First-principles data

compound; symmetry; functional; density of states within about 0.4 eV of the Fermi energy [states/eV per atom]
HfZrO; P3m1; HISS+SOC; 0.193